Simulation summary

Task: estimate the SevenNet-l3i5 (machine-learned potential) result for tetragonal Sr2HfPt4Ga3 in P-4m2, tetragonal.
Answer: C44 22.84 GPa, Poisson's ratio (Voigt–Reuss–Hill average) 0.407, polycrystalline longitudinal sound velocity 3.404 km s⁻¹, isotropic aggregate VS 1.347 km s⁻¹ and Debye temperature from elastic constants 165.1 K

Q: What does MS2 give for HfTa2VO8 in C222 (at 3 GPa)?
A: The electronic DOS in a window of about ±0.4 eV centered on the Fermi energy is 0.234 states/eV per atom, the spin polarization near the Fermi level is 77.85 % and the highest spin moment of any atom is 2.344 μ_B.

Q: What does HSE03 give for tetragonal HfTiPd6 in P4/mmm, tetragonal?
A: The computed band-gap energy is 0.00 eV.

Q: What does SevenNet-l3i5+D3(BJ) (machine-learned potential) give for orthorhombic ScAgSe2 in P212121, orthorhombic?
A: The energy difference ΔE with respect to the P3m1 phase is -29.45 meV atom⁻¹.

Task: estimate the rVV10 result for monoclinic C6H4INO in P21, monoclinic.
Answer: average distance from the I site to the atoms in its nearest-neighbour shell 2.122 Å

Q: What does r2SCAN give for monoclinic Pb3Zn2S2Te3 in Cm, monoclinic (remark: doubtful: it includes the strain energy of another functional's geometry)?
A: The ΔEf is -0.50 eV atom⁻¹.

Task: estimate the HSE06@PBE result for orthorhombic InAl5P6 in C222, orthorhombic (-2.25% (001) biaxial strain).
Answer: computed band-gap energy 2.13 eV

Task: estimate the PBEsol result for orthorhombic CoNiZnO4 in Imma, orthorhombic (at a pressure of 2.5 GPa).
Answer: electronic DOS in a window of about ±0.4 eV centered on the Fermi energy 0.349 states/eV per atom, spin polarization near the Fermi level 65.97 % and highest spin moment of any atom 0.791 μ_B

Q: What does rSCAN give for rhombohedral Bi2Sn3P6 in R3m, rhombohedral?
A: The computed band-gap energy is 0.00 eV.

Task: estimate the r2SCAN result for monoclinic Sr2AuAsO6 in C2/m, monoclinic (-0.75% (010) biaxial strain).
Answer: mh* (harmonic average over directions) 2.804 m₀, strain energy per atom 1.186 meV atom⁻¹ and avg. in-plane stress (+ = tension) -1.668 GPa

Q: What does PET-OMat-S (machine-learned potential) give for Ba2IrScO6 in Fm-3m?
A: The bulk modulus B0 is 147 GPa.

Task: estimate the r2SCAN result for monoclinic PtAuIn3 in P2/m, monoclinic.
Answer: density ρ 11.49 g/cc, mean NN distance 2.756 Å, a-axis lattice constant 5.706 Å, b 4.582 Å, cell length c 8.146 Å and lattice parameter β (conventional cell) 92.03 degrees